Computed values

An O atom (bonded to 1 In and 2 Zn; 3.76 Å from the defect) at an O vacancy (charge +2; the missing O was bonded to 2 Ga and 1 Zn; nearest metals Ga at 2.5 Å, Ga at 2.9 Å, Zn at 3.0 Å, Ga at 3.6 Å and In at 3.8 Å) in reduced-density amorphous InGaZnO4 (ρ = 4.75 g cm⁻³) was studied in r²SCAN (remark: such values missed their lab check; a learned potential made the glass), where its quadrupole coupling C_Q of ¹⁷O equals 4.81 MHz and its field-gradient asymmetry η equals 0.69.